Within r2SCAN meta-GGA, FeYb2S4 thiospinel is found to have a free-carrier plasma frequency of 0.28 eV, a root-mean-square Fermi velocity of 0.29 ×10⁵ m/s, a ρλ of 249 ×10⁻¹⁶ Ω m² and a degree of spin polarization of the current of -100 %.
the Zr-Ti-Co-Pd compound ZrTiCoPd (space group P4mm) was studied in r2SCAN meta-GGA, where its free-carrier plasma frequency equals 3.89 eV, its root-mean-square Fermi velocity equals 4.03 ×10⁵ m/s, its ρλ equals 14.6 ×10⁻¹⁶ Ω m², its minimum plasma frequency equals 2.47 eV, its largest principal value of ωp equals 4.43 eV and its figure of merit ρλ along the optimal transport axis equals 11.5 ×10⁻¹⁶ Ω m².
the Ni-Ru-Al compound NiRuAl2 (space group P4/mmm) was studied in r2SCAN meta-GGA, where its free-carrier plasma frequency equals 5.00 eV, its root-mean-square Fermi velocity equals 6.03 ×10⁵ m/s, its ρλ equals 12.8 ×10⁻¹⁶ Ω m², its minimum plasma frequency equals 4.55 eV, its largest principal value of ωp equals 5.21 eV and its figure of merit ρλ along the optimal transport axis equals 11.1 ×10⁻¹⁶ Ω m².
Within r2SCAN meta-GGA, Ca3BiO6 (space group R-3) is found to have a free-carrier plasma frequency of 1.00 eV, a root-mean-square Fermi velocity of 0.91 ×10⁵ m/s, a ρλ of 46.8 ×10⁻¹⁶ Ω m², a minimum plasma frequency of 0.95 eV, a largest principal value of ωp of 1.02 eV and a figure of merit ρλ along the optimal transport axis of 45.3 ×10⁻¹⁶ Ω m².
the Sc-Co-In compound Sc4CoIn3 (space group P4/mmm) was studied in r2SCAN meta-GGA, where its free-carrier plasma frequency equals 3.79 eV, its root-mean-square Fermi velocity equals 5.48 ×10⁵ m/s, its ρλ equals 20.9 ×10⁻¹⁶ Ω m², its minimum plasma frequency equals 2.58 eV, its largest principal value of ωp equals 4.27 eV and its figure of merit ρλ along the optimal transport axis equals 16.4 ×10⁻¹⁶ Ω m².
5H-AlCaSi was studied in r2SCAN meta-GGA, where its free-carrier plasma frequency equals 3.27 eV, its root-mean-square Fermi velocity equals 5.01 ×10⁵ m/s, its ρλ equals 24.4 ×10⁻¹⁶ Ω m², its minimum plasma frequency equals 1.99 eV, its largest principal value of ωp equals 3.76 eV and its figure of merit ρλ along the optimal transport axis equals 19.3 ×10⁻¹⁶ Ω m².
Within r2SCAN meta-GGA, the Sr-Ir-In compound Sr2Ir2In (space group C2/c) is found to have a free-carrier plasma frequency of 2.62 eV, a root-mean-square Fermi velocity of 3.47 ×10⁵ m/s, a ρλ of 28.0 ×10⁻¹⁶ Ω m², a minimum plasma frequency of 2.01 eV, a largest principal value of ωp of 3.20 eV and a figure of merit ρλ along the optimal transport axis of 20.6 ×10⁻¹⁶ Ω m².
Within r2SCAN meta-GGA, Y3CBi (space group P4/mbm) is found to have a free-carrier plasma frequency of 3.73 eV, a root-mean-square Fermi velocity of 4.64 ×10⁵ m/s, a ρλ of 17.4 ×10⁻¹⁶ Ω m², a minimum plasma frequency of 3.50 eV, a largest principal value of ωp of 4.17 eV and a figure of merit ρλ along the optimal transport axis of 13.3 ×10⁻¹⁶ Ω m².
the Fe-Ir compound Fe3Ir4 (space group I4/mmm) was studied in r2SCAN meta-GGA, where its free-carrier plasma frequency equals 5.31 eV, its root-mean-square Fermi velocity equals 4.13 ×10⁵ m/s, its ρλ equals 8.19 ×10⁻¹⁶ Ω m², its minimum plasma frequency equals 3.15 eV, its largest principal value of ωp equals 6.11 eV and its figure of merit ρλ along the optimal transport axis equals 6.31 ×10⁻¹⁶ Ω m².
Ni3Cr2VP6O24 (space group R3) was studied in r2SCAN+U, where its free-carrier plasma frequency equals 0.38 eV, its root-mean-square Fermi velocity equals 0.52 ×10⁵ m/s, its ρλ equals 182 ×10⁻¹⁶ Ω m², its minimum plasma frequency equals 0.36 eV, its largest principal value of ωp equals 0.43 eV and its figure of merit ρλ along the optimal transport axis equals 148 ×10⁻¹⁶ Ω m².
barium yttrium telluride (Ba3Y4Te8) (space group C2/m) was studied in r2SCAN+rVV10, where its free-carrier plasma frequency equals 2.79 eV, its root-mean-square Fermi velocity equals 6.07 ×10⁵ m/s, its ρλ equals 38.7 ×10⁻¹⁶ Ω m², its minimum plasma frequency equals 2.64 eV, its largest principal value of ωp equals 2.94 eV and its figure of merit ρλ along the optimal transport axis equals 34.5 ×10⁻¹⁶ Ω m².
Within r2SCAN meta-GGA, the Mg-Rh-Ir compound MgRh2Ir (space group Cmmm) is found to have a free-carrier plasma frequency of 6.73 eV, a root-mean-square Fermi velocity of 5.74 ×10⁵ m/s, a ρλ of 6.81 ×10⁻¹⁶ Ω m², a minimum plasma frequency of 5.85 eV, a largest principal value of ωp of 8.07 eV and a figure of merit ρλ along the optimal transport axis of 5.02 ×10⁻¹⁶ Ω m².
strontium scandium palladium antimonide (Sr2ScPd3Sb4) (space group P-4m2) was studied in r2SCAN meta-GGA, where its free-carrier plasma frequency equals 3.36 eV, its root-mean-square Fermi velocity equals 4.79 ×10⁵ m/s, its ρλ equals 25.4 ×10⁻¹⁶ Ω m², its minimum plasma frequency equals 1.25 eV, its largest principal value of ωp equals 4.02 eV and its figure of merit ρλ along the optimal transport axis equals 18.7 ×10⁻¹⁶ Ω m².
Within r2SCAN+rVV10, the Ca-Sn-Bi compound Ca2SnBi4 (space group I4/mmm) is found to have a free-carrier plasma frequency of 6.49 eV, a root-mean-square Fermi velocity of 10.5 ×10⁵ m/s, a ρλ of 13.0 ×10⁻¹⁶ Ω m², a minimum plasma frequency of 4.36 eV, a largest principal value of ωp of 7.33 eV and a figure of merit ρλ along the optimal transport axis of 10.6 ×10⁻¹⁶ Ω m².
Within r2SCAN+rVV10, the Ba-Sn-Bi compound Ba2Sn4Bi5 (space group C2/m) is found to have a free-carrier plasma frequency of 3.94 eV, a root-mean-square Fermi velocity of 6.61 ×10⁵ m/s, a ρλ of 22.3 ×10⁻¹⁶ Ω m², a minimum plasma frequency of 3.03 eV, a largest principal value of ωp of 4.32 eV and a figure of merit ρλ along the optimal transport axis of 18.4 ×10⁻¹⁶ Ω m².
the La-Y-Co compound LaY3Co (space group C2/m) was studied in r2SCAN meta-GGA, where its free-carrier plasma frequency equals 1.92 eV, its root-mean-square Fermi velocity equals 2.26 ×10⁵ m/s, its ρλ equals 32.0 ×10⁻¹⁶ Ω m², its minimum plasma frequency equals 1.84 eV, its largest principal value of ωp equals 1.96 eV and its figure of merit ρλ along the optimal transport axis equals 30.7 ×10⁻¹⁶ Ω m².
Within r2SCAN meta-GGA, the Ba-La-In compound Ba2LaIn3 (space group Cmmm) is found to have a free-carrier plasma frequency of 2.18 eV, a root-mean-square Fermi velocity of 3.76 ×10⁵ m/s, a ρλ of 43.5 ×10⁻¹⁶ Ω m², a minimum plasma frequency of 1.63 eV, a largest principal value of ωp of 2.66 eV and a figure of merit ρλ along the optimal transport axis of 29.6 ×10⁻¹⁶ Ω m².
Within r2SCAN meta-GGA, LaPdAl6 (space group P4/mmm) is found to have a free-carrier plasma frequency of 4.20 eV, a root-mean-square Fermi velocity of 7.54 ×10⁵ m/s, a ρλ of 22.6 ×10⁻¹⁶ Ω m², a minimum plasma frequency of 3.47 eV, a largest principal value of ωp of 4.52 eV and a figure of merit ρλ along the optimal transport axis of 20.6 ×10⁻¹⁶ Ω m².
the Ta-W-Cr compound Ta3WCr8 (space group P3m1) was studied in r2SCAN meta-GGA, where its free-carrier plasma frequency equals 2.93 eV, its root-mean-square Fermi velocity equals 2.23 ×10⁵ m/s, its ρλ equals 13.4 ×10⁻¹⁶ Ω m², its minimum plasma frequency equals 2.92 eV, its largest principal value of ωp equals 2.95 eV and its figure of merit ρλ along the optimal transport axis equals 12.5 ×10⁻¹⁶ Ω m².
Within r2SCAN meta-GGA, the Ca-Co-In compound CaCo2In3 (space group Cmcm) is found to have a free-carrier plasma frequency of 3.45 eV, a root-mean-square Fermi velocity of 4.96 ×10⁵ m/s, a ρλ of 22.8 ×10⁻¹⁶ Ω m², a minimum plasma frequency of 3.27 eV, a largest principal value of ωp of 3.73 eV and a figure of merit ρλ along the optimal transport axis of 19.0 ×10⁻¹⁶ Ω m².
Within r2SCAN+rVV10, rubidium rhodium chloride (Rb2RhCl6) (space group Fm-3m) is found to have a free-carrier plasma frequency of 1.24 eV, a root-mean-square Fermi velocity of 1.45 ×10⁵ m/s, a ρλ of 47.2 ×10⁻¹⁶ Ω m² and a degree of spin polarization of the current of -100 %.
Within r2SCAN meta-GGA, the Rh-Pt compound RhPt8 (space group I4/mmm) is found to have a free-carrier plasma frequency of 7.04 eV, a root-mean-square Fermi velocity of 4.89 ×10⁵ m/s, a ρλ of 5.71 ×10⁻¹⁶ Ω m², a minimum plasma frequency of 6.96 eV, a largest principal value of ωp of 7.18 eV and a figure of merit ρλ along the optimal transport axis of 5.53 ×10⁻¹⁶ Ω m².
the Zr-Mn-Ru compound ZrMnRu2 (space group P4/mmm) was studied in r2SCAN meta-GGA, where its free-carrier plasma frequency equals 4.92 eV, its root-mean-square Fermi velocity equals 5.52 ×10⁵ m/s, its ρλ equals 12.6 ×10⁻¹⁶ Ω m², its minimum plasma frequency equals 4.76 eV, its largest principal value of ωp equals 5.23 eV and its figure of merit ρλ along the optimal transport axis equals 11.4 ×10⁻¹⁶ Ω m².
Within r2SCAN meta-GGA, the Sc-In-Al compound Sc4In5Al2 (space group P2/m) is found to have a free-carrier plasma frequency of 2.98 eV, a root-mean-square Fermi velocity of 4.02 ×10⁵ m/s, a ρλ of 25.0 ×10⁻¹⁶ Ω m², a minimum plasma frequency of 2.14 eV, a largest principal value of ωp of 3.99 eV and a figure of merit ρλ along the optimal transport axis of 17.3 ×10⁻¹⁶ Ω m².